Computed values

Q: What does r²SCAN give for Ba₃Nb₄O₁₄Ra [#4]?
A: The net moment is 0.0 μB/atom.

Q: What does r²SCAN give for Au₂Ba₂GeSi [#187]?
A: The net moment is 0.0 μB/atom.

Task: estimate the r²SCAN result for Ba4Pd3Si5 [R3].
Answer: net moment 0.0 μB/atom

Q: What does r²SCAN give for Si8BAs [P1]?
A: The net moment is 0.0 μB/atom.

Q: What does r²SCAN give for BBeNaO₃ [#176]?
A: The net moment is 0.0 μB/atom.

Q: What does r²SCAN give for Li₃TmZn₅ [#164] (remark: 4f moments left out)?
A: The net moment is 0.0 μB/atom.

Task: estimate the r²SCAN result for SrCdSbH [P3m1].
Answer: net moment 0.0 μB/atom

Q: What does r²SCAN give for ThOsGe2 [Cmcm]?
A: The net moment is 0.0 μB/atom.

Q: What does r²SCAN give for SbTl₃ [#221]?
A: The net moment is 0.0 μB/atom.

Task: estimate the r²SCAN+rVV10 result for BaLa₂Se₄ [#122].
Answer: net moment 0.0 μB/atom

Q: What does r²SCAN give for ThRe2Si2 [I4/mmm]?
A: The net moment is 0.0 μB/atom.

Task: estimate the r²SCAN result for LiMoO₆Ta [#159].
Answer: net moment 0.0 μB/atom

Q: What does optB86b-vdW give for InSnSBr [Pmn21]?
A: The net moment is 0.0 μB/atom.

Q: What does r²SCAN+rVV10 give for BaBe₂Sb₂ [#164]?
A: The net moment is 0.0 μB/atom.

Q: What does r²SCAN give for Li₃O₂PS₂ [#14]?
A: The net moment is 0.0 μB/atom.

Q: What does r²SCAN+rVV10 give for O₅V₂ [#35]?
A: The net moment is 0.0 μB/atom.

Q: What does r²SCAN give for B₄Mn₂Ti [#71]?
A: The net moment is 0.7 μB/atom.

Task: estimate the r²SCAN+rVV10 result for cubic antiperovskite Ba₃NSb [#221].
Answer: net moment 0.0 μB/atom

Task: estimate the r²SCAN result for TaO(PO4) [Cc].
Answer: net moment 0.0 μB/atom

Q: What does r²SCAN give for BaGaOSb [#31]?
A: The net moment is 0.0 μB/atom.

Q: What does r²SCAN give for HPbY [#187]?
A: The net moment is 0.0 μB/atom.

Q: What does r²SCAN give for Sn₃Sr [#99]?
A: The net moment is 0.0 μB/atom.

Q: What does r²SCAN give for Sc3HgO [Pm-3m]?
A: The net moment is 0.0 μB/atom.

Task: estimate the r²SCAN+rVV10 result for Cd₃HgS₄ [#12].
Answer: net moment 0.0 μB/atom